{"compound": "Ag1 La2 Pt1", "space_group": "P4/mmm, no. 123", "method": "DFT (r2SCAN)", "minimum La–Pt interatomic distance [Å]": 3.15, "minimum La–Ag interatomic distance [Å]": 3.32}
{"compound": "Al1 Ir1 Zr1", "space_group": "Pnma, no. 62", "method": "DFT (r2SCAN)", "minimum Ir–Al interatomic distance [Å]": 2.55, "minimum Zr–Ir interatomic distance [Å]": 2.64}
{"compound": "Ni3 Pd1 V2", "space_group": "Pmm2, no. 25", "method": "DFT (r2SCAN)", "minimum V–Ni interatomic distance [Å]": 2.44, "NN Ni–Ni separation [Å]": 2.49, "NN Pd–Pd separation [Å]": 2.61}
{"compound": "Co4 Mn5 Ru1", "space_group": "P4/mmm, no. 123", "method": "DFT (r2SCAN)", "minimum Mn–Co interatomic distance [Å]": 2.46, "minimum Mn–Ru interatomic distance [Å]": 2.59}
{"compound": "TiFeCoZn", "space_group": "P-4m2", "method": "DFT (r2SCAN)", "minimum Fe–Zn interatomic distance [Å]": 2.52, "minimum Ti–Fe interatomic distance [Å]": 2.52, "minimum Co–Zn interatomic distance [Å]": 2.53, "minimum Ti–Co interatomic distance [Å]": 2.53}
{"compound": "Au1 C1 Sc1 Y2", "space_group": "P4/mmm, no. 123", "method": "DFT (r2SCAN)", "minimum Sc–C interatomic distance [Å]": 2.19, "minimum Y–C interatomic distance [Å]": 2.45, "minimum Y–Au interatomic distance [Å]": 3.29}
{"compound": "FeCo2InC", "space_group": "P4/mmm", "method": "DFT (r2SCAN)", "minimum Fe–C interatomic distance [Å]": 1.92, "minimum Co–C interatomic distance [Å]": 1.93, "minimum Co–In interatomic distance [Å]": 2.72}
{"compound": "Mn1 Pu1 Rb1 S3", "space_group": "Cmcm, no. 63", "method": "r²SCAN+rVV10", "minimum Mn–S interatomic distance [Å]": 2.36, "minimum Pu–S interatomic distance [Å]": 2.79, "minimum Rb–S interatomic distance [Å]": 3.35}